{"compound": "zircon (ZrSiO4)", "system": "point defect P_Si", "method": "HSE06 hybrid DFT", "(1-/1+) thermodynamic transition level above the valence band edge [eV]": 5.60, "(1-/1+) thermodynamic transition level below the conduction band edge [eV]": 0.85}
{"compound": "beta-trisilicon tetranitride", "space_group": "P63/m, no. 176", "system": "(C_Si + C_Si) complex", "method": "HSE06 hybrid DFT", "remark": "C_Si–C_Si(-4) may not be converged", "metastable (4-/3-) thermodynamic transition level above the valence band edge [eV]": 3.73, "metastable (4-/3-) thermodynamic transition level below the conduction band edge [eV]": 2.05}